DFT results

- fcc Rh(100) substrate with a thin melt-and-quench SiOCH coating, 47 atoms/nm² layer, averaged over 2 samples, 116 Å² surface cell: PBEsol + Boltzmann transport (remark: the same calculation in r2SCAN missed its lab check; a learned potential made the layer) drift-momentum loss fraction 1 − p on electron scattering (specular = 0) 0.757, one surface's contribution to (ρ − ρ0)d in a thick film 5.08 μΩ cm nm
- RuAl(110) in the CsCl structure with 8.0 × 10^14 C atoms/cm², deposited at random and then annealed, mean of 2 realizations, slab cross-section 101 Å²: PBEsol + Boltzmann transport (remark: the same calculation in r2SCAN missed its lab check on pure metals) drift-momentum loss fraction 1 − p on electron scattering (specular = 0) 0.636, surface-scattering contribution to the resistivity–thickness product per surface, thick-film limit, averaged over current directions 6.91 μΩ cm nm, Δρ·d per surface, thick-film limit, I ∥ [001] 3.26 μΩ cm nm, Δρ·d per surface, thick-film limit, I ∥ [1-10] 10.57 μΩ cm nm
- C54 TiSi2(001) with one surface Si vacancy per cell, 157 Å² surface cell, with a the shortest axis and c the longest: r²SCAN + Boltzmann transport (remark: this method missed its lab check on pure metals; the bare face reconstructs in this cell; includes a change of the whole surface's reconstruction) drift-momentum loss fraction 1 − p on electron scattering (specular = 0) 0.466, surface-scattering contribution to the resistivity–thickness product per surface, thick-film limit, averaged over current directions 7.66 μΩ cm nm, Δρ·d per surface, thick-film limit, I ∥ [100] 8.04 μΩ cm nm, Δρ·d per surface, thick-film limit, I ∥ [010] 7.27 μΩ cm nm, diffuse electron scattering cross section per defect 32.0 Å², increase in ρt over the clean surface, normalized to 1 defect per nm² 5.25 μΩ cm nm
- Mo-terminated A15 Mo3Al(111) with a flat, clean surface, primitive surface cell: LAK + Boltzmann transport (remark: the same calculation in r2SCAN missed its lab check on pure metals) drift-momentum loss fraction 1 − p on electron scattering (specular = 0) 1.236, one surface's contribution to (ρ − ρ0)d in a thick film 27.96 μΩ cm nm, pre-relaxation diffuseness 1 - p of electron scattering (0 if perfectly specular) 1.227, surface-scattering contribution to the resistivity–thickness product per surface, thick-film limit, for fully diffuse scattering (p = 0) 22.62 μΩ cm nm